DFT (r2SCAN) gives Nb1 Se2 Tl1 [P6̄m2] a mass density of 8.18 g cm⁻³, an E_compound − E_competing phases of -13 meV atom⁻¹, a cohesion energy of 4.25 eV per atom and a density of states at the Fermi level of 0.32 per eV per atom.
DFT (r2SCAN) gives B2 Co1 Nb1 [Pnma] (no spin) a mass density of 7.59 g cm⁻³, a cohesion energy of 6.49 eV per atom and a density of states at the Fermi level of 0.363 per eV per atom.
DFT (r2SCAN) predicts that Mn1 Se4 Zn3 [P4̄3m] has a mass density of 5.04 g cm⁻³, an E_compound − E_competing phases of 13 meV atom⁻¹ and a cohesion energy of 3.08 eV per atom.
DFT (r2SCAN) predicts that Ba2Ru2O7 [Ima2] has a mass density of 6.31 g cm⁻³, an E_compound − E_competing phases of 91 meV atom⁻¹ and a cohesion energy of 5.18 eV per atom.
DFT (r2SCAN) predicts that Cu3Au-type PdCu₃ has a mass density of 9.96 g cm⁻³, an E_compound − E_competing phases of -11 meV atom⁻¹, a cohesion energy of 4.04 eV per atom and a density of states at the Fermi level of 0.37 per eV per atom.
DFT (PBEsol) predicts that C3 Hf2 Ta2 [R3̄m] has a mass density of 13.98 g cm⁻³, an E_compound − E_competing phases of 2 meV atom⁻¹ and a density of states at the Fermi level of 0.23 per eV per atom.
DFT (r2SCAN) gives Mn1 Pb1 Rh2 [Fm3̄m] a mass density of 12.10 g cm⁻³, an E_compound − E_competing phases of 4 meV atom⁻¹, a cohesion energy of 4.52 eV per atom and a density of states at the Fermi level of 0.32 per eV per atom.
DFT (r2SCAN) gives B2 Ti2 Zn1 [Cmmm] a mass density of 5.45 g cm⁻³, an E_compound − E_competing phases of 8 meV atom⁻¹, a cohesion energy of 5.42 eV per atom and a density of states at the Fermi level of 0.28 per eV per atom.
DFT (r2SCAN) predicts that Al2 As3 Ga1 [Cc] has a mass density of 4.22 g cm⁻³, an E_compound − E_competing phases of 3 meV atom⁻¹ and a cohesion energy of 3.67 eV per atom.
DFT (r2SCAN) gives Ca1 Mg1 P2 Sr1 [P3m1] a mass density of 2.73 g cm⁻³, an E_compound − E_competing phases of 53 meV atom⁻¹ and a cohesion energy of 3.69 eV per atom.
DFT (r2SCAN) predicts that K1 Se16 Ti12 [P1̄] has a mass density of 5.04 g cm⁻³, an E_compound − E_competing phases of -14 meV atom⁻¹, a cohesion energy of 4.76 eV per atom and a density of states at the Fermi level of 0.26 per eV per atom.
DFT (r2SCAN) predicts that Cu1 Ni3 O6 [P1̄] has a mass density of 5.46 g cm⁻³, an E_compound − E_competing phases of 27 meV atom⁻¹, a cohesion energy of 4.44 eV per atom and a density of states at the Fermi level of 0.16 per eV per atom.
r2SCAN+rVV10 predicts that CHCl₃ [Pnma] has a mass density of 2.05 g cm⁻³, an E_compound − E_competing phases of 60 meV atom⁻¹ and a cohesion energy of 3.15 eV per atom.
DFT (r2SCAN) gives Ag6 F12 V1 [R3̄] a mass density of 5.41 g cm⁻³, an E_compound − E_competing phases of 17 meV atom⁻¹, a cohesion energy of 3.45 eV per atom and a density of states at the Fermi level of 0.33 per eV per atom.
DFT (PBEsol) predicts that SmNiGa4 [Cmcm] has a mass density of 8.00 g cm⁻³, an E_compound − E_competing phases of -16 meV atom⁻¹ and a density of states at the Fermi level of 0.34 per eV per atom.
DFT (r2SCAN) gives Heusler Ni₂TiIn a mass density of 8.33 g cm⁻³, an E_compound − E_competing phases of 24 meV atom⁻¹, a cohesion energy of 4.45 eV per atom and a density of states at the Fermi level of 0.87 per eV per atom.
DFT (r2SCAN) gives tetragonal chalcocite (Cu₂S) a mass density of 6.05 g cm⁻³, an E_compound − E_competing phases of 25 meV atom⁻¹ and a cohesion energy of 3.78 eV per atom. In experiments on it, the density is 5.93 g/cm³ (tetragonal, quenched high-pressure form, specific gravity). In experiments on Cu2S (phase not stated), the cohesive energy is 3.55 eV per atom (heats of formation).
DFT (r2SCAN) predicts that Heusler Cu₂MnIn has a mass density of 8.39 g cm⁻³, an E_compound − E_competing phases of 25 meV atom⁻¹, a cohesion energy of 3.41 eV per atom and a density of states at the Fermi level of 0.34 per eV per atom. In experiments on it, the density is 8.24 g/cm³ (Heusler).
DFT (r2SCAN) predicts that Mg1 O5 Zr2 [Cmcm] has a mass density of 4.42 g cm⁻³, an E_compound − E_competing phases of 54 meV atom⁻¹ and a cohesion energy of 6.91 eV per atom.
DFT (r2SCAN) predicts that F6 Hf1 Sn1 [Fm3̄m] has a mass density of 4.00 g cm⁻³, an E_compound − E_competing phases of 75 meV atom⁻¹ and a cohesion energy of 5.24 eV per atom.
r2SCAN+rVV10 gives LaNb2Os2 [I4/mmm] a mass density of 11.20 g cm⁻³, an E_compound − E_competing phases of 10 meV atom⁻¹, a cohesion energy of 7.22 eV per atom and a density of states at the Fermi level of 0.62 per eV per atom.
DFT (r2SCAN) gives Ti5Ga4 [P63/mcm] a mass density of 5.98 g cm⁻³, an E_compound − E_competing phases of 18 meV atom⁻¹, a cohesion energy of 4.36 eV per atom and a density of states at the Fermi level of 0.84 per eV per atom.
DFT (r2SCAN) gives Y2S3 [R-3c] a mass density of 3.58 g cm⁻³ and a cohesion energy of 5.81 eV per atom. Experimentally, Y2S3 (P21/m) has a cohesive energy of 5.91 eV per atom (heats of formation). Experimentally, Y2S3 (monoclinic, P21/m) has a density of 3.87 g/cm³ (theoretical density).
DFT (r2SCAN) predicts that pyrite-type PdN2 [Pa-3] has a mass density of 7.02 g cm⁻³, an E_compound − E_competing phases of 433 meV atom⁻¹, a cohesion energy of 4.14 eV per atom and a density of states at the Fermi level of 0.04 per eV per atom.
DFT (r2SCAN) gives Li2SrSiTe4 [I-42m] a mass density of 4.39 g cm⁻³, an E_compound − E_competing phases of -4 meV atom⁻¹ and a cohesion energy of 3.34 eV per atom.
DFT (r2SCAN) predicts that ThAl2 [Fd-3m] has a mass density of 7.32 g cm⁻³, a cohesion energy of 4.82 eV per atom and a density of states at the Fermi level of 0.88 per eV per atom. In the lab, ThAl2 (AlB2 type, P6/mmm) shows a density of 6.85 g/cm³ (powder, X-ray density).
r2SCAN+rVV10 predicts that CsCl-type CaTl [Pm-3m] has a mass density of 7.23 g cm⁻³, an E_compound − E_competing phases of -71 meV atom⁻¹, a cohesion energy of 2.82 eV per atom and a density of states at the Fermi level of 0.43 per eV per atom.
r2SCAN+rVV10 gives AgFe2AlTe4 [I-42m] a mass density of 5.43 g cm⁻³, an E_compound − E_competing phases of 95 meV atom⁻¹ and a cohesion energy of 3.50 eV per atom.
DFT (r2SCAN) gives Bi2 Mg4 O9 [P3̄c1] a mass density of 6.35 g cm⁻³, an E_compound − E_competing phases of -8 meV atom⁻¹ and a cohesion energy of 4.50 eV per atom.
DFT (r2SCAN) predicts that ordered TiGe₀.₅Si₀.₅ [P2₁/m] has a mass density of 5.32 g cm⁻³, an E_compound − E_competing phases of 15 meV atom⁻¹, a cohesion energy of 5.19 eV per atom and a density of states at the Fermi level of 0.24 per eV per atom.
DFT (r2SCAN) predicts that I8 Li6 Mg1 [Fm3̄m] has a mass density of 4.12 g cm⁻³, an E_compound − E_competing phases of 18 meV atom⁻¹ and a cohesion energy of 2.76 eV per atom.
DFT (PBEsol) gives In1 Pt5 Si1 [P4/mmm] a mass density of 16.92 g cm⁻³, an E_compound − E_competing phases of 0 meV atom⁻¹ and a density of states at the Fermi level of 0.47 per eV per atom.